ScCuTe2 (C2/m) by r2SCAN+rVV10 -> shear modulus 28 GPa, Young's modulus 71 GPa
PtNb2Te7 (C2/m) by r2SCAN+D4 -> volume 27.9 Å³ per atom